Simulation summary

Q: What does r²SCAN give for a complex of one oxygen vacancy and one added nitrogen atom near the boundary between an amorphous Al2O3 film and bixbyite-phase In2O3(001) (z = 1.2 Å into amorphous Al2O3, with z = 0 at interface 1) (remark: one site in one model; includes a wider rearrangement of the stack; the same calculation in HSE06 missed its lab check)?
A: The +4/+2 transition level above the VBM of bixbyite In2O3 is 0.90 eV.